First-principles data

1. hydroxylated monoclinic HfO2(-111) with terminal and bridging OH densities of 2.3 and 2.3 nm⁻² respectively, band of the Mo-O stretch of O bonded to two Hf and Mo (mixed with the symmetric Hf-O stretch of O bonded to two Hf and Mo; one mode per cell) at the reacting site before the step O-MoF5* + H2O → O-MoF4(OH)* + HF (earlier: MoF6 binds at O-H and loses F as HF), 1.3 nm² supercell: rev-vdW-DF2 (remark: such values missed their lab check in r2SCAN+rVV10; other bonds also changed, which the equation doesn't show) harmonic wavenumber 673 cm-1
2. low-cristobalite SiO2(101) (single-silanol coverage: 4.9 nm⁻²), band of the bend of OH bonded to Si and Zn (one mode per cell) at the reacting site before the step Zn-O-H* + Hf(NMe2)4 → Zn-O-Hf(NMe2)3* + HNMe2 (earlier: ZnMe2 binds at O-H and loses Me as CH4, then H2O replaces the grafted group's Me with OH, releasing CH4), 1.6 nm² supercell: rev-vdW-DF2 (remark: such values missed their lab check in r2SCAN+rVV10) harmonic wavenumber 994 cm-1
3. β-Si3N4(0001) with 6.0 NH2 and 6.0 NH per nm², band of the scissor of NH2 bonded to Si (one mode per cell) at the reacting site after the step N-HfCl3* + N2H4 → N-HfCl2(NHNH2)* + HCl (earlier: HfCl4 binds at N-H and loses Cl as HCl), 1.5 nm² cell: DFT-PBEsol (remark: such values missed their lab check in r2SCAN+rVV10; the product may have lower forms) harmonic wavenumber 1512 cm-1
4. otherwise H-saturated Si(110) surface, loss peak (mostly the Si-H stretch of SiH bonded to three Si) in the infrared difference spectrum (after less before, reacting groups only, field normal to the surface, 20 cm-1 line width) of the step PH3(g) → PH2* + H* (at two bonded surface atoms (bare Ge and bare Ge)), 1.3 nm² supercell: r2SCAN+rVV10 (remark: the product may have lower forms) harmonic wavenumber 2138 cm-1
5. α-Ge, complex of interstitial F and interstitial O, at the measured lattice, charge -1, Cs symmetry, local vibrational mode: the highest of 2, an asymmetric Ge-O-Ge stretch: DFT-PBEsol (remark: the cell may be too small) harmonic wavenumber (64-site cell, one k-point) 774 cm-1
6. clean Ir(111) surface, band of the symmetric C-H stretch of CH2 bonded to C and Zn (one mode per cell) at the reacting site before the step ZnEt* → Zn* + Et* (earlier: ZnEt2 dissociates at its bond to Et), 1.0 nm² supercell: DFT-PBEsol (remark: such values missed their lab check in r2SCAN+rVV10) harmonic wavenumber 2953 cm-1
7. clean Ru(0001) surface, band of the rock of CH2 bonded to C and Zn (one mode per cell) at the reacting site before the step ZnEt* → Zn* + Et* (earlier: ZnEt2 dissociates at its bond to Et), 1.0 nm² supercell: DFT-PBEsol (remark: such values missed their lab check in r2SCAN+rVV10) harmonic wavenumber 580 cm-1